Simulation summary

Ti$_{7}$Sn$_{3}$O$_{20}$ [Cmmm, orthorhombic] by r2SCAN + spin-orbit coupling → equilibrium electron-hole pair density of the undoped crystal at 900 K 3.9e+14 cm⁻³
Y$_{2}$Mn$_{3}$FeGe$_{4}$ [P$\bar{4}$m2, tetragonal] by r2SCAN + spin-orbit coupling → orbital contribution to the Fe magnetic moment with spins oriented along the c axis 0.065 μ_B, orbital magnetic moment of yttrium with spins along the a axis -0.006 μ_B, orbital magnetic moment of iron with spins along the a axis 0.062 μ_B
Ba$_{2}$LaTaO$_{6}$ [C2/m, monoclinic], La-site Gd (Gd$_\text{La}$), in the growth that favours it most by r2SCAN with HSE06 band edges (remark: further charges may be stable) → E$_{form}$ at the VBM (q = 0) 0.15 eV
MoSeS [P-3m1] by HSE06 + spin-orbit coupling → intrinsic thermopower at 600 K with a scattering rate proportional to the density of states 788 uV/K
La$_{6}$BiSe$_{4}$ [Cmcm, orthorhombic] by r2SCAN+rVV10 → Bader volume averaged over La sites 26.5 Å³, Bader volume averaged over Bi sites 46.6 Å³, Bader volume averaged over Se sites 32.5 Å³
Sb2TeSe2 [R3m], F on Se's site, site 3a at 0 0 0.83, in the growth that favours it most by r2SCAN+rVV10 with HSE06 band edges → E$_{form}$ at the VBM (q = -1) 1.72 eV
La$_{2}$IrGe$_{3}$ [Pmm2, orthorhombic] by DFT-r2SCAN → principal EFG component V$_{zz}$ at the Ir site 34.2 ×10²¹ V/m², EFG asymmetry (Ir) 0.26, magnitude of the Ir quadrupole coupling constant 674 MHz, maximum iridium nuclear quadrupole resonance (NQR) frequency 341 MHz
MgAgAu [Imm2, orthorhombic] by DFT-r2SCAN → principal EFG component V$_{zz}$ at the Au site -9.21 ×10²¹ V/m², EFG asymmetry (Au) 0.34, magnitude of the Au quadrupole coupling constant 122 MHz, maximum gold nuclear quadrupole resonance (NQR) frequency 62.1 MHz
Pd2CrTe6 [C2/m] by r2SCAN + spin-orbit coupling → m$_{orb}$(Cr) for M ∥ [1 0 0.39] 0.023 μ_B
YBiO$_{3}$ [R3c, rhombohedral], antisite Bi on the Y sublattice (Bi$_\text{Y}$), in the growth that favours it most by r2SCAN with HSE06 band edges (remark: further charges may be stable) → E$_{form}$ at the VBM (q = 0) 0.35 eV
zinc selenite (ZnSeO$_{3}$) [Pnma, orthorhombic], Zn-site Al (Al$_\text{Zn}$), in the growth that favours it most by r2SCAN with HSE06 band edges (remark: further charges may be stable) → E$_{form}$ at the VBM (q = +1) -0.84 eV
PbCrOsO$_{6}$ [P312, trigonal] by DFT-r2SCAN → principal EFG component V$_{zz}$ at the Os site -15.9 ×10²¹ V/m², EFG asymmetry (Os) 0.00, magnitude of the Os quadrupole coupling constant 332 MHz, maximum osmium nuclear quadrupole resonance (NQR) frequency 166 MHz
YCu3(OH)6Cl3 [P-3m1], at 300 K by DFT-r2SCAN → LTC along the c-axis 1.2 W/(m·K)
BiFe(BO$_{3}$)$_{2}$ [R$\bar{3}$, rhombohedral] by r2SCAN + spin-orbit coupling → m$_{orb}$(Fe) for M ∥ [0.10 1 0.26] 0.015 μ_B, m$_{orb}$(Fe) for M ∥ [−0.05 1 −0.36] 0.016 μ_B
Sr$_{6}$NiCu [P$\bar{3}$1c, trigonal] by DFT-r2SCAN → mean Bader charge on strontium atoms 0.87 e, mean Bader charge on nickel atoms -2.82 e, mean Bader charge on copper atoms -2.38 e
Ba6Au2AsI3 [C2/m] by r2SCAN+rVV10 → magnitude of the As quadrupole coupling constant 23.8 MHz, maximum arsenic nuclear quadrupole resonance (NQR) frequency 13.1 MHz
MnH2Cl4 [C2/m] by r2SCAN + spin-orbit coupling → magnetocrystalline anisotropy constant 0.044 MJ/m³, magnetocrystalline anisotropy (MCA) 0.038 meV per magnetic atom
Rb$_{2}$HgO$_{2}$ [I4/mmm, tetragonal] by DFT-r2SCAN → magnitude of the Hg quadrupole coupling constant 755 MHz, maximum mercury nuclear quadrupole resonance (NQR) frequency 378 MHz
R$\bar{3}$m CuInO$_{2}$(01$\bar{1}$2)/I4/mcm TlInSe$_{2}$(110) stack by r2SCAN+rVV10 with HSE06 band edges → electron barrier from TlInSe$_{2}$ into CuInO$_{2}$ 0.42 eV
MnInCl$_{6}$ [C2, monoclinic] by r2SCAN + spin-orbit coupling → m$_{orb}$(Mn) for M ∥ [0.91 0 1] -0.003 μ_B, μ$_{orb}$ of Mn (spins ∥ b) -0.004 μ_B
Fe2NbGe [Fm-3m] by r2SCAN + spin-orbit coupling → magnetocrystalline anisotropy constant -0.83 MJ/m³, magnetocrystalline anisotropy (MCA) -0.14 meV per magnetic atom
Li$_{2}$Ac$_{3}$OsO$_{9}$ [P$\bar{3}$m1, trigonal], 189Os Mössbauer parameters by DFT-r2SCAN → Os quadrupole coupling constant -1.46 mm/s, principal EFG component V$_{zz}$ at the Os site -2.05 ×10²¹ V/m², EFG asymmetry (Os) 0.00
Ta2Pt3Se8 [Pbam], Ta on Pt's site, site 2a at 0 0 0 by DFT-HSE06 → (2+/1+) double donor level above the valence band 0.54 eV, (2+/1+) double donor level below the conduction band 0.63 eV
BaSr$_{3}$Ge$_{2}$ [Pmc2$_{1}$, orthorhombic], p-type carriers by r2SCAN + spin-orbit coupling (remark: The undoped crystal's own electrons and holes change the coefficient by 10 μV/K or more up to 10¹⁸ per cm³ at 600 K and up to 10¹⁹ at 900 K, and the second set's often at heavier doping and lower temperature too. Those values, of which some even have their sign reversed, hang on the gap, and on giving electrons and holes the same relaxation time. r2SCAN usually makes a gap too narrow. HSE06 gives these bands a gap of 0.54 eV) → peak τ-scaled power factor σS²/τ at 900 K 18 ×10¹⁰ W/(m K² s)
Y$_{4}$CoCu$_{3}$ [Pmm2, orthorhombic] by DFT-r2SCAN → mean spins by Hirshfeld partitioning (Co) 1.17 μB
VCo$_{4}$Zn$_{3}$ [I4/mmm, tetragonal] by r2SCAN + spin-orbit coupling → magnetocrystalline anisotropy constant 1.02 MJ/m³, magnetocrystalline anisotropy (MCA) 0.15 meV per magnetic atom
PbGa$_{2}$O$_{4}$ [Ama2, orthorhombic] by DFT-r2SCAN → √⟨u²⟩ per Cartesian component for Pb at 298 K 0.102 Å, √⟨u²⟩ per Cartesian component for Ga at 298 K 0.084 Å, √⟨u²⟩ per Cartesian component for O at 298 K 0.112 Å
Mg$_{2}$BiBr [Cmcm, orthorhombic] by r2SCAN shifted to the HSE06 gap + spin-orbit coupling → direct absorption coefficient at 589 nm 4.7 per μm
Ag$_{3}$SbS$_{4}$ [Pmn2$_{1}$, orthorhombic] by HSE06 + spin-orbit coupling → equilibrium electron-hole pair density of the undoped crystal at 600 K 2.4e+14 cm⁻³
Ba4SrO5 [I4/m], Li on Sr's site, in the growth that favours it most by r2SCAN with HSE06 band edges → ΔH$_{f}$ (E$_{F}$ = E$_{VBM}$ + E$_{g}$/2) 0.38 eV
titanite-type CaAlTaO$_{5}$, Ta-site W (W$_\text{Ta}$) by r2SCAN with HSE06 band edges (remark: further charges may be stable) → zero-phonon line for hole capture in charge state 0 4.05 eV, Franck–Condon shift for hole capture at charge 0 1.22 eV, mean phonon energy of the q → q + 1 hole-capture transition with q = 0 85 meV, classical barrier ΔE$_{b}$ for non-radiative hole capture in the 0 charge state 1.64 eV, emission maximum assuming radiative hole capture by a center of charge 0 2.83 eV, PL band width W(300 K) for hole capture by the 0 state 0.79 eV
RuIr$_{2}$Zn [P4/mmm, tetragonal] by DFT-r2SCAN → magnitude of the Ir quadrupole coupling constant 256 MHz, maximum iridium nuclear quadrupole resonance (NQR) frequency 128 MHz